Simulation summary

When YFe6Al6 (Immm) is calculated with DFT (r2SCAN), the number of 4d electrons per yttrium atom in filled states is 2.5, the occupied Y 4d band center relative to the Fermi level is -2.45 eV, the number of 3d electrons per iron atom in filled states is 6.8, the occupied Fe 3d band center relative to the Fermi level is -2.39 eV, the number of 3p electrons per aluminum atom in filled states is 2.4 and the occupied Al 3p band center relative to the Fermi level is -3.41 eV. We ran DFT (r2SCAN) on Au4Pd3Ti (Immm) and found that its ħω_p (intraband, unscreened) is 4.16 eV, its lowest unscreened intraband plasma energy over electric-field directions is 2.98 eV, its lowest-energy plasmon is 23.01 eV, its plasmonic quality factor −ε_1/ε_2 at 633 nm is 0.28, its α_s (opaque sample) is 35 % and its luminous transmittance of a 10 nm thick film is 14 %. We ran DFT (r2SCAN) on NiRh2Se2 (Ibam) and found that its resistivity × MFP, worst axis is 39.5 ×10⁻¹⁶ Ω m². We ran r²SCAN+rVV10 on Ge2S2Te (Cc) and found that its VBM-referenced center of mass of the occupied Te 5p partial DOS is -2.06 eV, its number of 3p electrons per sulfur atom in filled states is 4.4 and its VBM-referenced center of mass of the occupied S 3p partial DOS is -2.89 eV.